Formula & Space group & Case & Method & Remark & Result & measured \\
\hline
LaYGaGe & Amm2, orthorhombic & - & DFT (r2SCAN) & - & E$_{f}$ -0.9 eV/atom & - \\
TlCoVS$_{3}$ & P2$_{1}$/m, monoclinic & - & r²SCAN shifted to the HSE06 gap & - & refractive index n (λ → ∞) 3.37; ion-clamped dielectric constant 11.4; RI at 589 nm 3.34; long-wavelength Δn 0.605; birefringence at 589 nm 0.163; direct-transition absorption onset at α = 1 × 10⁴ cm⁻¹ 1.14 eV & - \\
Ca$_{2}$Pt$_{3}$AuGe$_{4}$ & P$\bar{4}$m2, tetragonal & Au-197 Moessbauer spectrometry & DFT (r2SCAN) & - & nuclear quadrupole splitting of Au 0.72 mm/s; electric field gradient (EFG) V$_{zz}$ at gold nuclei 6.77 ×10²¹ V/m²; asymmetry parameter of the electric field gradient at Au 0.00 & - \\
Rb$_{2}$KHg$_{3}$F$_{12}$ & P$\bar{1}$, triclinic & - & DFT (r2SCAN) & - & computed energy gap 0.3 eV & - \\
SrPt$_{2}$ZnSi$_{2}$ & P$\bar{3}$m1, trigonal & - & DFT (r2SCAN) & - & visible light transmission (VLT) through a 10 nm film 36 % & - \\
CaTaNbIr$_{2}$ & I$\bar{4}$m2, tetragonal & Ir-193 Moessbauer spectrometry & DFT (r2SCAN) & - & nuclear quadrupole splitting of Ir -4.15 mm/s; electric field gradient (EFG) V$_{zz}$ at iridium nuclei -26.9 ×10²¹ V/m²; asymmetry parameter of the electric field gradient at Ir 0.07 & - \\
CuAu-ordered CuInS2 & P-4m2 & - & GW (G0W0@r²SCAN) & - & computed E$_{g}$^dir 0.94 eV; computed E$_{g}$^SOC 0.91 eV; computed SOC-corrected minimum direct gap 0.91 eV & CuInS2 (chalcopyrite, I-42d): band gap 1.5 eV \\
Y$_{2}$RhIrSi$_{4}$ & Amm2, orthorhombic & Ir-193 Moessbauer spectrometry & DFT (r2SCAN) & - & nuclear quadrupole splitting of Ir 0.60 mm/s; electric field gradient (EFG) V$_{zz}$ at iridium nuclei 3.89 ×10²¹ V/m²; asymmetry parameter of the electric field gradient at Ir 0.18 & - \\
Bi2W2O9 & Pbcn & W on Bi's site & r²SCAN with HSE06 band edges & further charges may be stable & (+3/+2) defect level above the top of the valence band 2.72 eV; (+3/+2) defect level below the bottom of the conduction band 0.85 eV & - \\
Sc2Mn3Ni & C2/m & - & r²SCAN+SOC & - & orbital moment per Ni atom for M ∥ [1 0 −0.10] 0.010 μB & - \\
BaCaMgSb2 & Cmc21 & - & HSE06+SOC & - & 300 K thermoelectric power (TEP) without doping -26 μV K⁻¹; 600 K thermoelectric power (TEP) without doping -55 μV K⁻¹ & - \\
VFeAl & I4mm, tetragonal & - & DFT (r2SCAN) & - & distance to the convex hull 97 meV per atom & - \\
PdIrTe$_{4}$ & P2/m, monoclinic & - & r²SCAN+rVV10 & - & electric field gradient (EFG) V$_{zz}$ at iridium nuclei 9.55 ×10²¹ V/m²; asymmetry parameter of the electric field gradient at Ir 0.17 & - \\
MoNi$_{4}$Pd & F$\bar{4}$3m, cubic & - & DFT (r2SCAN) & - & energy width of the spin-wave spectrum 278 meV & - \\
MnAuAl$_{2}$ & P4/mmm, tetragonal & - & DFT (r2SCAN) & - & electric field gradient (EFG) V$_{zz}$ at gold nuclei 3.59 ×10²¹ V/m²; asymmetry parameter of the electric field gradient at Au 0.00 & - \\
A-site-ordered perovskite CaCu$_{3}$Mn$_{4}$O$_{12}$ & - & temp. 600 K & r²SCAN+U & - & lattice component of thermal conductivity (κ$_{l}$) 7.7 W m-1 K-1; phonon thermal conductivity for a grain size of 100 nm 5.6 W m-1 K-1; phonon thermal diffusivity 1.9 mm²/s & - \\
BaInIO6 & P312 & - & DFT (r2SCAN) & - & root mean square atomic displacement (O, ∥ c, 298 K) 0.110 Å; root mean square atomic displacement (O, ⊥ c, 298 K) 0.101 Å & - \\
CuAgAl & I4mm, tetragonal & - & DFT (r2SCAN) & - & lowest bulk plasmon energy 12.49 eV & - \\
Cd2Sn2SbAs3 & C2 & - & r²SCAN+rVV10 & - & RMS atomic displacement (Cd, a axis, 298 K) 0.141 Å; root-mean-square displacement of cadmium atoms along b at 298 K 0.140 Å; root mean square atomic displacement (Cd, ∥ c, 298 K) 0.139 Å; RMS atomic displacement (Sn, a axis, 298 K) 0.107 Å; root-mean-square displacement of tin atoms along b at 298 K 0.113 Å; root mean square atomic displacement (Sn, ∥ c, 298 K) 0.112 Å & - \\
burpalite (Na$_{2}$CaZrSi$_{2}$O$_{7}$F$_{2}$) & - & S$_\text{F}$, lattice site 4e (0.37, 0.13, 0.99), growth environment where the defect forms most readily & r²SCAN with HSE06 band edges & further charges may be stable & defect formation energy ΔH$_{D}$,q (q = +1, E$_{F}$ = E$_{V}$) 0.15 eV & - \\
CrH2Br6 & C2/c & - & r²SCAN+U+rVV10 & - & hole effective mass along [100] 1.8 m0; m$_{h}$* (⊥ ab plane) 12 m0 & - \\
In$_{0.0625}$Ga$_{0.9375}$N–In$_{0.25}$Al$_{0.4375}$Ga$_{0.3125}$N heterointerface, strained to In$_{0.0625}$Ga$_{0.9375}$N (0001) & - & - & HSE06+SOC & this method failed a lab check: barrier for holes & valence band discontinuity ΔE$_{v}$ (positive if higher in In$_{0.0625}$Ga$_{0.9375}$N) 0.185 eV & - \\
a-O$_{60}$Zn$_{20}$Sn$_{20}$ & - & Mn$_\text{Sn}$ & hybrid DFT (HSE06) & this method failed its lab check; a learned potential made the glass & standard deviation of the (0/-1) trap level above E$_{V}$ among sites 0.27 eV & - \\
HgZn3O4 & Pmn21 & holes & HSE06+SOC & - & maximum S²σ/τ at room temperature for abs(S) ≥ 100 μV/K 9.9 ×10¹⁰ W/(m K² s) & - \\